tetragonal BaBeO2 [I4/mcm, no. 140] was studied in HSE06, where its calculated minimum direct band gap equals 4.85 eV.